Calculated properties

Calculations on the (100) surface of CoCu4 [C2/m] (3.7 Å film) with DFT-PBEsol yield a surface energy σ of 2.02 J m⁻².

With DFT (LDA), we obtain for the ordered Cd$_{0.5}$Hg$_{0.5}$S (11-20) surface [P3m1, No. 156] (6.3 Å thick) (remark: doubtful: it includes the strain energy of another functional's geometry) a surface energy σ of 0.46 J m⁻².

With DFT-r2SCAN, we obtain for the NbW$_2$SiGe$_5$ (010) surface [Cm, No. 8] (9.3 Å thick) (remark: doubtful: it includes the strain energy of another functional's geometry) a surface energy σ of 1.89 J m⁻².

With DFT-PBE, we obtain for the (010) surface of TiO$_2$ (titania) [Pnma, No. 62] (7.5 Å thick) (remark: doubtful: it includes the strain energy of another functional's geometry) a surface energy σ of 0.34 J m⁻². In the lab, TiO2 (rutile, P42/mnm) shows a mean surface energy of 2.2 J/m² (calorimetry).

With DFT-PBEsol, we obtain for the D03 Fe$_3$Ni (110) surface (6.0 Å thick) a surface energy σ of 2.50 J m⁻².

Calculations on the (100) surface of Hg2ZnTeS2 [Imm2] (4.3 Å film) with DFT-PBE yield a surface energy σ of 0.11 J m⁻².

Calculations on the AgPb (110) surface [Pm-3m, No. 221] (15.5 Å thick) with DFT-PBE yield a surface energy σ of 0.40 J m⁻².

With EAM (force field), we obtain for the (010) surface of TaW6 [Fmmm] (4.5 Å film) a surface energy σ of 2.46 J m⁻².

With DFT-PBEsol, we obtain for the (110) surface of Fe2PtNi [Pmmm] (6.4 Å film) a surface energy σ of 2.22 J m⁻².

With SevenNet-l3i5 (machine-learned potential), we obtain for the Ni$_2$MnGa (100) surface [I4/mmm, No. 139] (3.7 Å thick) a surface energy σ of 1.52 J m⁻².

With PET-OMat-S (machine-learned potential), we obtain for the (10-11) surface of Fe4Co [R-3m] (6.2 Å film) a surface energy σ of 2.60 J m⁻².

With DFT-PBEsol, we obtain for the PtAl (110) surface [P4/mmm, No. 123] (13.7 Å thick) (remark: doubtful: it includes the strain energy of another functional's geometry) a surface energy σ of 1.11 J m⁻².

With DFT-PBE, we obtain for the (11-20) surface of La2YLuO6 [P3m1] (5.7 Å film) a surface energy σ of 1.06 J m⁻².

With PET-OMat-S (machine-learned potential), we obtain for the ordered Mg$_{0.5}$Zn$_{0.5}$O (11-20) surface [P3m1, No. 156] (4.9 Å thick) a surface energy σ of 1.15 J m⁻².

Calculations on the (001) surface of ScAlO3 [C2/m] (12.8 Å film) with DFT-PBE yield a surface energy σ of 0.91 J m⁻².

With DFT-PBEsol, we obtain for the CrSn$_2$ (0001) surface [P6$_2$22, No. 180] (12.4 Å thick) a surface energy σ of 0.60 J m⁻².

Calculations on the (110) surface of Sr2SeS [P4/mmm] (15.5 Å film) with PET-OMat-S (machine-learned potential) yield a surface energy σ of 0.34 J m⁻².

With MACE-MPA-0 (machine-learned potential), we obtain for the GaAl$_2$Sb$_3$ (010) surface [Cm, No. 8] (13.0 Å thick) a surface energy σ of 0.50 J m⁻².

With DFT-PBEsol, we obtain for the TaVO$_5$ (010) surface [P2$_1$/m, No. 11] (7.4 Å thick) a surface energy σ of 0.56 J m⁻².

Calculations on the (110) surface of Co2PtAl [Pmmm] (8.5 Å film) with EAM (force field) yield a surface energy σ of 1.90 J m⁻².

Calculations on the Na$_4$AgCl$_5$ (100) surface [Immm, No. 71] (8.0 Å thick) with PBE+D3 (remark: doubtful: it includes the strain energy of another functional's geometry) yield a surface energy σ of 0.48 J m⁻².

With DFT-PBE, we obtain for the zinc-blende gallium(III) phosphide (110) surface (11.5 Å thick) a surface energy σ of 0.74 J m⁻². When it is measured, the surface energy is 1.9 J/m² (zinc-blende, (110) face).

With DFT-PBEsol, we obtain for the (10-10) surface of YAgSi [P-62m] (12.0 Å film) a surface energy σ of 1.67 J m⁻².

Calculations on the (100) surface of TaAs2 [C2/m] (12.3 Å film) with PET-OMat-S (machine-learned potential) yield a surface energy σ of 1.23 J m⁻².

With DFT-PBE, we obtain for the (11-20) surface of BiSb (bismuth antimonide) [R3m, No. 160] (8.9 Å thick) (remark: doubtful: it includes the strain energy of another functional's geometry) a surface energy σ of 0.25 J m⁻².

With vdW-DF, we obtain for the 3R-calcium disilicide (11-20) surface [R-3m, No. 166] (7.6 Å thick) a surface energy σ of 1.13 J m⁻².

With DFT-PBE, we obtain for the CuAl$_3$ (11-20) surface [R-3m, No. 166] (8.5 Å thick) a surface energy σ of 0.97 J m⁻².

With DFT-PBEsol, we obtain for the (001) surface of η-AuSn4 [Ccce] (6.6 Å film) (remark: doubtful: it includes the strain energy of another functional's geometry) a surface energy σ of 0.60 J m⁻².

Calculations on the (100) surface of TiSi (titanium monosilicide) [Cmmm, No. 65] (9.0 Å thick) with DFT-PBEsol yield a surface energy σ of 1.78 J m⁻².

Calculations on the rock-salt potassium fluoride (001) surface (8.1 Å thick) with TPSS (remark: doubtful: it includes the strain energy of another functional's geometry) yield a surface energy σ of 0.15 J m⁻².

With DFT-r2SCAN, we obtain for the rock-salt magnesium sulphide (001) surface [Fm-3m, No. 225] (15.5 Å thick) (remark: doubtful: it includes the strain energy of another functional's geometry) a surface energy σ of 0.49 J m⁻².

With DFT-PBEsol, we obtain for the (100) surface of FeAs2 [Pnnm] (10.5 Å film) (remark: doubtful) a surface energy σ of 2.37 J m⁻².